r2SCAN meta-GGA predicts that La2HfIn9 (space group P4/mmm) has a ⟨V_Bader⟩(La) of 23.4 Å3, a ⟨V_Bader⟩(Hf) of 19.4 Å3 and a ⟨V_Bader⟩(In) of 26.5 Å3.
r2SCAN meta-GGA predicts that CuH4La (space group P21/m) has a ⟨V_Bader⟩(La) of 20.3 Å3, a ⟨V_Bader⟩(Cu) of 12.4 Å3 and a ⟨V_Bader⟩(H) of 6.8 Å3.
r2SCAN meta-GGA predicts that HfNi9Zn2 (space group P4/mmm) has a ⟨V_Bader⟩(Hf) of 11.7 Å3, a ⟨V_Bader⟩(Ni) of 11.8 Å3 and a ⟨V_Bader⟩(Zn) of 10.6 Å3.
r2SCAN+U gives CaNpO6V (space group P21/c) a ⟨V_Bader⟩(Ca) of 12.9 Å3, a ⟨V_Bader⟩(Np) of 15.2 Å3, a ⟨V_Bader⟩(V) of 7.0 Å3 and a ⟨V_Bader⟩(O) of 14.8 Å3.
r2SCAN meta-GGA predicts that Na2Dy2B2TeO10 (space group P21/c) has a ⟨V_Bader⟩(Na) of 8.7 Å3, a ⟨V_Bader⟩(Dy) of 13.3 Å3, a ⟨V_Bader⟩(B) of 1.5 Å3, a ⟨V_Bader⟩(Te) of 8.4 Å3 and a ⟨V_Bader⟩(O) of 14.9 Å3.
r2SCAN+rVV10 predicts that Cl12OsTe2 (space group P-1) has a ⟨V_Bader⟩(Os) of 13.6 Å3, a ⟨V_Bader⟩(Te) of 19.0 Å3 and a ⟨V_Bader⟩(Cl) of 29.0 Å3.
r2SCAN meta-GGA gives Sr2CmSbO6 (space group P21/c) a ⟨V_Bader⟩(Sr) of 16.8 Å3, an average Bader volume of Cm of 16.8 Å3, a ⟨V_Bader⟩(Sb) of 9.0 Å3 and a ⟨V_Bader⟩(O) of 14.5 Å3.
r2SCAN meta-GGA gives YPd5P (space group P4/mmm) a ⟨V_Bader⟩(Y) of 13.0 Å3, a ⟨V_Bader⟩(Pd) of 17.5 Å3 and a ⟨V_Bader⟩(P) of 13.0 Å3.